At the HSE level, hawleyite (CdS) shows a theoretical VBM–CBM gap of 2.13 eV. When it is measured, the band gap is 2.42 eV (sphalerite, 298 K).